Computed values

gaseous SeOF2 (name: difluorooxoselenium) was studied in PBE0-D3(BJ)//ωB97X-D3(BJ) (remark: this method's mean absolute error is over its lab check's limit), where its adiabatic electron affinity equals 2.03 eV.

gaseous ZnH(NEtMe) (name: (ethylmethylamido)hydridozinc) was studied in r2SCAN-D4//ωB97X-D3(BJ) (remark: not checked against measurements; the ion is at best metastable), where its adiabatic electron affinity equals -0.16 eV and its anion vertical detachment energy equals 0.72 eV.